Simulation summary

r2SCAN meta-GGA predicts that an Al/Cd₂SeTe(001) stack has a specific interface energy γi of 0.670 J m-2. r²SCAN+rVV10 gives R3̄m RbHoS₂(112̄0)/Pnma GeSe(100) a W_sep of 0.495 J m-2, a minimum interfacial distance of 2.39 Å and an interface dipole potential step ΔV of -1.20 eV. r²SCAN+rVV10 predicts that MoSeTe on PtSTe has an interlayer binding energy of 15.7 meV/Å², a vertical distance between the layers of 3.93 Å and a potential step due to the interface dipole of -0.0792 eV. r²SCAN+rVV10 predicts that I4/mmm Ba₂PbO₄(001)/P4/nmm BiOCl(001) has a W_sep of 0.285 J m-2, a minimum interfacial distance of 3.13 Å and an interface dipole potential step ΔV of -0.645 eV. r²SCAN+rVV10 predicts that P4̄m2 CdZnTe₂(100) [zincblende (110)]/R3̄m SrCN₂(011̄2) has a W_sep of 0.395 J m-2, a minimum interfacial distance of 2.03 Å and an interface dipole potential step ΔV of 1.17 eV. r²SCAN+rVV10 predicts that P6/mmm NdGa₂(0001)/Fm3̄m Cu(111) has a W_sep of 2.77 J m-2, a minimum interfacial distance of 2.55 Å and a Φ(NdGa₂) − Φ(Cu) of -0.870 eV. r2SCAN meta-GGA predicts that CoSi on GaSb(110) has a specific interface energy γi of 1.67 J m-2. r²SCAN+rVV10 gives a film of In(101) on Ta₂C(011̄2) a W_sep of 2.86 J m-2, a Wad (capped at 2γ_metal) of 1.03 J m-2, a contact angle of 0 deg and an interface distance d_int of 1.84 Å. r²SCAN+rVV10 with HSE06 band edges predicts that a film of Pm3̄m ScAl₃(100) on P4₂/mnm MgF₂(100) (remark: this method failed a lab check: a barrier's change between two metals on one substrate) has an n-type SBH of 1.87 eV and a p-type SBH of 7.77 eV. r²SCAN+rVV10 gives Pm3̄m MgPd(111)/P3̄m1 CaZn₂P₂(0001) (remark: this method failed a lab check: work of separation) a W_sep of 1.74 J m-2. r²SCAN+rVV10 gives P42/mnm IrO2(100) on I41/amd TiO2(101) (remark: this method failed a lab check: work of separation) a W_sep of 1.11 J m-2. r²SCAN+rVV10 gives Fm3̄m TbN(100)/P6₃/mmc MoSe₂(0001) a W_sep of 0.613 J m-2, a minimum interfacial distance of 3.16 Å and an interface dipole potential step ΔV of -1.10 eV. r²SCAN+rVV10 predicts that Pnma Nb₂C(100)/P3̄m1 MgAl₂C₂(101̄1) has a minimum interfacial distance of 1.98 Å and an interface dipole potential step ΔV of 0.322 eV. HSE06 hybrid DFT predicts that Ba2HfO4 (I4/mmm) has a computed smallest direct gap of 5.05 eV and a computed Eg (with SOC) of 4.85 eV. r²SCAN+rVV10 predicts that Fm3̄m Rb₂Se(111)/Pnma LaGaO₃(110) has a W_sep of 0.729 J m-2, a minimum interfacial distance of 2.84 Å and an interface dipole potential step ΔV of -0.687 eV. r2SCAN meta-GGA gives the (201) surface of Fe₃Co₇ (C2/m, monoclinic) a work function φ of 4.39 eV. r²SCAN+rVV10 with HSE06 band edges gives a film of P4/mmm BaNb₇O₉(001) on Pnma P₂O₅(100) (remark: this method failed a lab check: a barrier's change between two metals on one substrate) an n-type SBH of 1.94 eV and a p-type SBH of 5.66 eV. r²SCAN+rVV10 gives P6₁ In₂Se₃(101̄0)/P6₃/mmc MoTe₂(0001) a W_sep of 0.187 J m-2, a minimum interfacial distance of 3.57 Å and an interface dipole potential step ΔV of 0.291 eV. r²SCAN+rVV10 predicts that Pm3̄m LaPb₃(110)/P4/mmm TiAl(101) has a W_sep of 1.79 J m-2, a minimum interfacial distance of 2.76 Å and a Φ(LaPb₃) − Φ(TiAl) of -1.12 eV. r²SCAN+rVV10 with HSE06 band edges gives PtTeSe on Mo0.25W0.75Se2 (remark: this method failed a lab check: barrier for holes) a valence band step from PtTeSe to Mo₀.₂₅W₀.₇₅Se₂ of 0.259 eV. r²SCAN+rVV10 gives Fm3̄m LaSe(100)/Cmce LaOS(201) (remark: this method failed a lab check: work of separation) a W_sep of 2.49 J m-2. r²SCAN+rVV10 with HSE06 band edges predicts that a film of Fddd Sc₂S₃(001) on Fd3̄m Si(100), coincidence cell 2 has a valence band step from Si to Sc₂S₃ of -0.958 eV and a conduction band step from Si to Sc₂S₃ of -0.142 eV. HSE06+SOC gives the In₀.₉₃₇₅Al₀.₀₆₂₅As₀.₈₇₅Sb₀.₁₂₅/In₀.₅Al₀.₅As₀.₉₃₇₅Sb₀.₀₆₂₅ heterojunction grown on GaSb(001) a conduction band step from In₀.₉₃₇₅Al₀.₀₆₂₅As₀.₈₇₅Sb₀.₁₂₅ to In₀.₅Al₀.₅As₀.₉₃₇₅Sb₀.₀₆₂₅ of 0.492 eV, a valence band step from In₀.₅Al₀.₅As₀.₉₃₇₅Sb₀.₀₆₂₅ to In₀.₉₃₇₅Al₀.₀₆₂₅As₀.₈₇₅Sb₀.₁₂₅ of 0.142 eV, a computed band gap of In₀.₉₃₇₅Al₀.₀₆₂₅As₀.₈₇₅Sb₀.₁₂₅ of 0.250 eV and a computed band gap of In₀.₅Al₀.₅As₀.₉₃₇₅Sb₀.₀₆₂₅ of 0.884 eV. r2SCAN meta-GGA predicts that Al on InGaP2(110) has a specific interface energy γi of 0.241 J m-2. r²SCAN+rVV10 gives Fm3̄m Pb(111)/Fm3̄m Rb₂SnCl₆(111) a minimum interfacial distance of 3.51 Å and an interface dipole potential step ΔV of -0.494 eV. r²SCAN+rVV10 with HSE06 band edges gives a film of Fm3̄m MgO(100) on P3̄m1 CaMg₂As₂(101̄1) a valence band step from CaMg₂As₂ to MgO of -3.16 eV and a conduction band step from CaMg₂As₂ to MgO of 1.69 eV. r²SCAN+rVV10 with HSE06 band edges predicts that Fm-3m Cu(111) on P-3m1 MgBr2(0001) (remark: this method failed a lab check: a barrier's change between two metals on one substrate) has an n-type SBH of 1.69 eV and a p-type SBH of 3.76 eV. r2SCAN meta-GGA gives chalcopyrite BeSiAs₂ a computed band gap Eg of 1.33 eV. r2SCAN meta-GGA predicts that the (331) surface of Zr₂Ga₃ (Fdd2, orthorhombic) has an E_surf of 1.72 J m-2. r²SCAN+rVV10 gives ZrS3 on MgAl2S4 an interlayer binding energy of 14.2 meV/Å², a vertical distance between the layers of 3.42 Å and a potential step due to the interface dipole of 0.0164 eV. r²SCAN+rVV10 with HSE06 band edges predicts that single-layer GeSe in contact with Ga(010) (remark: the sheet didn't stay whole; this method failed a lab check: a barrier's change between two contacts, against spectra) has an n-type SBH of 0.971 eV and a p-type SBH of 0.899 eV. r²SCAN+rVV10 with HSE06 band edges gives a film of P4/nmm BiOI(001) on F4̄3m InP(110) a valence band step from InP to BiOI of -1.70 eV and a conduction band step from InP to BiOI of -1.07 eV.